Simulation summary

amorphous InGaZnO4 of low density (5.53 g/cm³), O atom (bonded to 3 In and 1 Zn; 2.37 Å from the defect) at an O vacancy holding one H (charge +1; as H on metal; the missing O was bonded to 3 In and 1 Ga; nearest metals Ga at 1.9 Å, In at 2.3 Å, In at 2.4 Å, In at 2.5 Å and In at 3.0 Å) by HSE06 on r²SCAN geometries (remark: such values missed their lab check; a learned potential made the glass) → C_Q(¹⁷O) -1.73 MHz
amorphous In-Ga-Zn-O (In:Ga:Zn = 1:3:2), O atom (bonded to 1 In and 2 Ga at 1.85 to 2.13 Å), defect-free, quenched sample 3 by r²SCAN (remark: such values missed their lab check; a learned potential made the glass) → C_Q(¹⁷O) 4.91 MHz, η (EFG) 0.19
amorphous In-Ga-Zn-O (In:Ga:Zn = 5:1:3), O atom (bonded to 3 In and 1 Zn; 2.53 Å from the defect) at an O vacancy holding two H (charge 0; as two H on metals; the missing O was bonded to 3 In and 1 Zn; nearest metals In at 2.0 Å, In at 2.5 Å, Zn at 2.5 Å, In at 2.7 Å and In at 2.8 Å) by LAK on r²SCAN geometries (remark: such values missed their lab check; a learned potential made the glass; includes a lasting rearrangement of the glass) → C_Q(¹⁷O) 2.71 MHz
a-GaZnO (Ga:Zn = 1:2), O atom (bonded to 1 Ga and 2 Zn; 2.77 Å from the defect) at interstitial H (charge -1; as H on metal; nearest metals Zn at 1.7 Å, Zn at 1.7 Å, Zn at 2.8 Å, Ga at 2.8 Å and Zn at 3.1 Å) by LAK on r²SCAN geometries (remark: such values missed their lab check; a learned potential made the glass; usually not the lowest form at this charge) → C_Q(¹⁷O) 4.54 MHz
a-GaZnO (Ga:Zn = 5:1), O atom (bonded to 3 Ga; 2.50 Å from the defect) at interstitial H (charge -1; as H on metal; nearest metals Ga at 1.5 Å, Ga at 1.8 Å, Ga at 3.0 Å, Ga at 3.1 Å and Ga at 3.2 Å) by r²SCAN (remark: such values missed their lab check; a learned potential made the glass; usually not the lowest form at this charge; the sign means little, as η is near 1) → C_Q(¹⁷O) 4.08 MHz, η (EFG) 0.92
amorphous In-Ga oxide (In:Ga = 3:1), O atom (bonded to 3 In; to 4 In without the defect; 3.43 Å from the defect) at an O vacancy (charge 0; the missing O was bonded to 1 In and 2 Ga; nearest metals Ga at 1.5 Å, In at 1.9 Å, Ga at 2.4 Å, Ga at 2.7 Å and Ga at 3.5 Å) by LAK on r²SCAN geometries (remark: such values missed their lab check; a learned potential made the glass) → C_Q(¹⁷O) 2.77 MHz
am-In2O3, O atom (bonded to 3 In; 3.36 Å from the defect) at an O vacancy (charge 0; the missing O was bonded to 3 In; nearest metals In at 1.8 Å, In at 1.8 Å, In at 2.5 Å, In at 3.4 Å and In at 3.7 Å) by LAK on r²SCAN geometries (remark: such values missed their lab check; a learned potential made the glass) → C_Q(¹⁷O) 4.20 MHz
amorphous In-Ga-Zn oxide (In:Ga:Zn = 10:1:1), O atom (bonded to 4 In; 3.21 Å from the defect) at an O vacancy holding two H (charge +2; as one H on metal and a hydroxyl; the missing O was bonded to 4 In; nearest metals In at 2.1 Å, In at 2.2 Å, In at 2.3 Å, In at 2.3 Å and In at 3.4 Å) by r²SCAN (remark: such values missed their lab check; a learned potential made the glass) → C_Q(¹⁷O) 1.84 MHz, η (EFG) 0.65